According to r2SCAN+D3(BJ)-ATM, AgGaSe₂O₈ (C2/m, #12) (-3% biaxial strain in the (001) plane) has an energy relative to the unstrained cell of 11.43 meV/atom and a mean in-plane stress, positive in tension of -4.817 GPa. At the r²SCAN level, Zr₂Ta₂AgAu (P4mm, #99) shows a density of states within about 0.4 eV of the Fermi level of 0.807 states/eV per atom, a highest zone-centre vibration of the computed cell of 196.1 cm⁻¹ and an energy of mixing from ZrTaAg and ZrTaAu in the P4/nmm structure of -3.677 meV/atom. At the PET-MAD-S 1.6+D3(BJ) (machine-learned potential) level, BiSeBr (bismuth selenobromide) (P6₃mc, #186) (+2.25% biaxial strain in the (0001) plane) shows a lowest optical phonon at the zone centre (negative if imaginary) of 20.20 cm⁻¹. At the HSE level, IrGa2 (Immm) shows a lowest optical phonon at the zone centre (negative if imaginary) of 108.6 cm⁻¹.